Computed values

SiO2 (silicon(IV) oxide) in P63/mmc | r2SCAN+rVV10 | ΔHf -2.4 eV per atom [experiment: SiO2 (alpha, P3121): formation enthalpy = -910.94 kJ/mol (298 K)]
ScB (scandium monoboride) in I41/amd | DFT-r2SCAN | ΔHf -0.5 eV per atom
Li2CaPaF8 in I-4 | r2SCAN+rVV10 | ΔHf -3.9 eV per atom
CrSeBr in F-43m | r2SCAN+rVV10 | ΔHf -0.9 eV per atom
BiCoGaO6 in P-31c | r2SCAN+U+rVV10 | ΔHf -1.2 eV per atom
Mo2NiPt3 in Cm | DFT-r2SCAN | ΔHf -0.3 eV per atom
MnNi2Bi in P63/mmc | r2SCAN+rVV10 | ΔHf 0.0 eV per atom
Ta3CoB4 in C2/m | DFT-r2SCAN | ΔHf -0.7 eV per atom
KOsBeH7 in P1 | DFT-r2SCAN | ΔHf -0.2 eV per atom
Cu2Mo2Te5 in P-3 | r2SCAN+rVV10 | ΔHf -0.2 eV per atom
Ti2NbO5 in Pca21 | r2SCAN+U | ΔHf -3.0 eV per atom
BaCuFeF6 in P21/c | r2SCAN+U | ΔHf -2.8 eV per atom
LiGaSn7 in P-43m | r2SCAN+rVV10 | ΔHf -0.1 eV per atom
Si3As2S3 in P42/mnm | r2SCAN+rVV10 | ΔHf -0.4 eV per atom
Al2HfN3 in R-3m | DFT-r2SCAN | ΔHf -1.1 eV per atom
Y3MoN5 in C2/m | DFT-r2SCAN | ΔHf -1.4 eV per atom
InAlO3 in R3c | DFT-HSE06 | ΔHf -2.3 eV per atom
SrY2NiO5 in Pnma | r2SCAN+U | ΔHf -3.1 eV per atom
Hf2ZrNi9 in P63/mmc | DFT-r2SCAN | ΔHf -0.5 eV per atom
SrTcO3 in Cmc21 | DFT-r2SCAN | ΔHf -2.4 eV per atom
Hf3V8Cr in P3m1 | DFT-r2SCAN | ΔHf 0.1 eV per atom
ZrTiF6 in Fm-3m | r2SCANh | ΔHf -3.8 eV per atom
BaBe3O4 in P-62c | DFT-r2SCAN | ΔHf -2.9 eV per atom
ScGaHfO5 in Cmc21 | DFT-r2SCAN | ΔHf -3.2 eV per atom
Ca3IrO5 in Pnma | DFT-r2SCAN | ΔHf -2.4 eV per atom
Fe6BP2 in P-62m | revTPSS | ΔHf -0.4 eV per atom
AgAu7Ir4W4Se24 in P21/m, non-spin-polarized | r2SCAN+rVV10 | ΔHf -0.3 eV per atom
Ti3V2Fe10Sn2Ge2Sb in I4/mmm | DFT-r2SCAN | ΔHf -0.1 eV per atom
Ni2MoSe5 in P-3 | r2SCAN+rVV10 | ΔHf -0.5 eV per atom
ZrFe2Co6Al3 in Immm | DFT-r2SCAN | ΔHf -0.4 eV per atom
BaIr2O6 in P4/m | DFT-r2SCAN | ΔHf -1.3 eV per atom
MgNi2Bi in P-3 | r2SCAN+rVV10 | ΔHf -0.1 eV per atom